r²SCAN gives Fe₅₇Zr₈B₃₅ glass (remark: a learned potential made the glass) a density ρ of 6.911 g/cm^3, an average coordination number Z of 11.7, an average nearest-neighbor bond length of 2.435 Å and a per-atom formation energy of -0.0996 eV atom⁻¹.
r²SCAN+rVV10 gives amorphous Ge₂₂Sb₂₂Te₃₂Se₂₄ (remark: a learned potential made the glass) a density ρ of 5.305 g/cm^3, a modulus of elasticity in tension of 20.2 GPa, an average coordination number Z of 2.77, an average nearest-neighbor bond length of 2.683 Å and a per-atom formation energy of -0.0504 eV atom⁻¹.
r²SCAN+rVV10 predicts that amorphous 75.7TiO₂·18.3Ta₂O₅·5.9GeO₂ (remark: a learned potential made the glass) has a density ρ of 5.347 g/cm^3, a modulus of elasticity in tension of 108 GPa, a mean coordination of the cations of 5.58, an average nearest-neighbor bond length of 1.939 Å and a per-atom formation energy of -3.12 eV atom⁻¹.
a learned potential predicts that amorphous Ge₁₈As₁₅Te₄₄.₉Se₂₂.₁ has a density ρ of 4.908 g/cm^3, an atomic number density of 29.84 atoms/nm³ and a MCN of 2.572.
r²SCAN+rVV10 gives amorphous Al₀.₅₉Si₀.₄₁O₀.₈₁₇N₀.₅₉₂ (remark: a learned potential made the glass) a density ρ of 3.003 g/cm^3, a modulus of elasticity in tension of 180 GPa, a mean coordination of the cations of 4.22, an average nearest-neighbor bond length of 1.787 Å and a per-atom formation energy of -2.25 eV atom⁻¹.
r²SCAN+rVV10 predicts that amorphous 78SiO₂·9.9P₂O₅·12.1GeO₂ (remark: a learned potential made the glass) has a density ρ of 2.423 g/cm^3, a modulus of elasticity in tension of 57.1 GPa, a mean coordination of the cations of 4.04, an average nearest-neighbor bond length of 1.623 Å and a per-atom formation energy of -2.69 eV atom⁻¹.
r²SCAN+rVV10 gives amorphous 52.4Ga₂O₃·38.1In₂O₃·9.5GeO₂ (remark: a learned potential made the glass) a density ρ of 5.921 g/cm^3, a modulus of elasticity in tension of 110 GPa, a mean coordination of the cations of 5.03, an average nearest-neighbor bond length of 2.008 Å and a per-atom formation energy of -1.90 eV atom⁻¹.
r²SCAN gives Fe₆₂Co₂₈B₁₀ glass (remark: a learned potential made the glass) a density ρ of 7.837 g/cm^3, an average coordination number Z of 12.4, an average nearest-neighbor bond length of 2.510 Å and a per-atom formation energy of 0.0458 eV atom⁻¹.